{"formula": "β-Ga2O3", "sg": "C2/m", "case": "Se-for-O substitution (SeO), charge +3, spin 1/2, on the O site with 3 Ga at a mean 1.91 Å, about C1 symmetry, nucleus: Ga with 5 O at 1.89 to 2.03 Å and 1 Se at 2.63 Å, 2.63 Å from the atom with the most spin", "xc": "DD-PBE0 on HSE06 geometries", "remark": "this charge is never the stable one; the isotropic part lacks core polarization", "A_iso(⁶⁹Ga) [MHz]": -31.1, "dipolar hyperfine coupling T(⁶⁹Ga) (A∥ = A_iso + 2T) [MHz]": 6.88}
{"formula": "wurtzite GaN", "sg": "P63mc", "case": "Be on Ga's site next to Fe on Ga's site, charge -1, spin 5/2, about C1 symmetry, nucleus: Ga with 4 N at 1.95 Å, 3.17 Å from the atom with the most spin", "xc": "PBEsol on HSE06 geometries", "remark": "the isotropic part lacks core polarization", "A_iso(⁶⁹Ga) [MHz]": 10.1, "dipolar hyperfine coupling T(⁶⁹Ga) (A∥ = A_iso + 2T) [MHz]": 1.18}